Calculated properties

mBJ run on PbCaZrTiO6 in I-4 (remark: doubtful) finished: electron effective mass = 1.28 m_0
GGA-PBEsol run on Zn3STe2 in I-4m2 finished: electron effective mass = 0.09 m_0
r²SCAN run on Cu3AlIn2O6 in C2/m finished: electron effective mass = 0.54 m_0
vdW-DF-cx run on CuInHfO4 in Imma finished: electron effective mass = 0.62 m_0
GGA-PBE run on InAl4P3As2 in Cm (remark: doubtful) finished: electron effective mass = 0.35 m_0
GGA-PBE run on MgCdZn2O4 in P2/m finished: electron effective mass = 0.19 m_0
revPBE run on YInZn2Si2N6 in P1 finished: electron effective mass = 0.26 m_0
GLLB-SC run on CaH2O2 in P-3m1, free-standing 2D crystal, 3 monolayers finished: electron effective mass = 0.60 m_0
PBE+D3(BJ) run on Bi2Te2S in R-3m, sheet, 2 layers finished: electron effective mass = 0.08 m_0
GGA-PBEsol run on Sc2AlInN4 in Cm finished: electron effective mass = 0.52 m_0
PBE+D3(BJ) run on AlBN2 in Pmc21 finished: electron effective mass = 0.70 m_0
GLLB-SC run on PbFCl-type SrFCl finished: electron effective mass = 0.60 m_0
GGA-PBEsol run on Mg2CdZn3O6 in Pmmm finished: electron effective mass = 0.20 m_0
GGA-PBEsol run on Li2ZrSiO5 in P4/nmm finished: electron effective mass = 1.07 m_0
TASK run on silica in P6_222 finished: electron effective mass = 0.54 m_0 [expt.: SiO2 (amorphous): electron mass 0.5 m_e (film, tunnelling effective mass, thermally grown thin oxide, Fowler-Nordheim tunnelling)]
r²SCAN+D3(BJ) run on W2Mo2TeS3Se4 in Pm (remark: doubtful) finished: electron effective mass = 0.63 m_0
GGA-PBE run on HfZr2Se6 in R-3, free-standing 2D crystal, 4 monolayers finished: electron effective mass = 0.38 m_0
rev-vdW-DF2 run on ordered W0.5Mo0.5O3 in Pmn2_1 finished: electron effective mass = 0.77 m_0
rev-vdW-DF2 run on ordered SnS0.5Se0.5 in P2_1/m, free-standing 2D crystal, 2 monolayers finished: electron effective mass = 0.17 m_0
GGA-PBE run on Pb5Ge3Se8, free-standing 2D crystal finished: electron effective mass = 0.91 m_0
GGA-PBE run on Ba2ZnBiSb in Ima2 (remark: doubtful: the gap is so narrow that the bands may be inverted) finished: electron effective mass = 0.61 m_0
GGA-PBEsol run on ordered In0.4Al0.6As in C2 finished: electron effective mass = 0.07 m_0
r²SCAN run on BaPbZr2O6 in P4/mmm finished: electron effective mass = 0.73 m_0
GLLB-SC run on MgZnCl4 in P2/m finished: electron effective mass = 0.57 m_0
PBE+D3(BJ) run on In4TeSeS2 in Cm, free-standing 2D crystal, 2 monolayers finished: electron effective mass = 0.18 m_0
GGA-PBE run on Li12Cl9I2Br in C2/m finished: electron effective mass = 0.46 m_0
PBE+D3(BJ) run on Mg2CdZnO4 in P3m1 finished: electron effective mass = 0.25 m_0
GGA-PBE run on Al2Ga2PAs2Sb in P2 finished: electron effective mass = 0.07 m_0
PBEsol+D3(BJ) run on SnSiS2Se2 in C2 (remark: doubtful) finished: electron effective mass = 0.31 m_0
r²SCAN+rVV10 run on ordered Hf0.75Ti0.25O2 in Immm (remark: doubtful) finished: electron effective mass = 1.47 m_0
r²SCAN run on hexagonal CdH2O2, free-standing 2D crystal, 4 monolayers finished: electron effective mass = 0.32 m_0
r²SCAN+rVV10 run on ZrPI in P3m1, free-standing 2D crystal, 2 monolayers finished: electron effective mass = 0.59 m_0